In5N3As2 [No. 166], (11-20)-oriented surface, slab thickness = 5.2 Å | r2SCAN (remark: doubtful: the gap is so narrow that the bands may be crossed or inverted) | calculated smallest direct gap: 0.133 eV
NiCu [No. 194], (10-10)-oriented surface, slab thickness = 6.4 Å | r2SCAN (remark: doubtful) | surface energy: 1.86 J/m2
Ta8NiB6 [No. 38], intermediate pair | PET-OMAD-S (machine-learned potential) | interaction energy of the pair (negative for attraction): -0.906 eV
V3Mn4Si [No. 166], vanadium-site tungsten (8-fold site), substituted fraction x = 1/12 | SOGGA (remark: doubtful: it includes the strain energy of another functional's geometry) | substitution energy: 0.58 eV
Ni2SiO4 [Fd-3m], Cu substituting for Si, 1 in 4 | EV93 | calculated widest gap near the Fermi level: 0.310 eV | calculated gap between filled and empty levels: 0.000 eV
Rh3Co [No. 194], neutral rhodium vacancy, supercell size: 24 atoms | HSE06 | density of states within about 0.4 eV of the Fermi level: 0.636 states/eV per atom | spin polarisation near the Fermi level: -22.94 % | largest spin moment on one atom: 2.531 μB
RbC2N2I3 [No. 59], iodine-site selenium (1-fold site), substituted fraction x = 1/12 | LDA (remark: doubtful: it includes the strain energy of another functional's geometry) | substitution energy: 1.38 eV
AuBiOS [Cmme] | PBEsol | lattice constant a: 5.620 Å | lattice constant b: 5.628 Å | lattice constant c: 9.081 Å
PtPd3Ga4 [No. 146], palladium-site indium, substituted fraction x = 1/12 | PBEsol | density of states within about 0.4 eV of the Fermi level: 0.203 states/eV per atom
beta-CsBiS2 [No. 14], (001)-oriented surface, slab thickness = 3.6 Å | SCAN+rVV10 | ionization potential: 4.48 eV
ordered LaTe0.75S0.25 [No. 166] | HSE06 | calculated band gap: 0.00 eV
ordered AlAs0.5Sb0.5 [No. 156], neutral antimony vacancy (site 1 of 2), supercell size: 32 atoms | rev-vdW-DF2 (remark: doubtful) | net spin moment of the cell: 0.445 μB | largest spin moment on one atom: 0.049 μB